DFT results

Compound  Symmetry  Case  Theory  Volume [Å³ per atom]
cesium rubidium iodide Cs₂RbI₃  I4/mmm  [001] axis strained uniaxially by +3%  PBE  60.5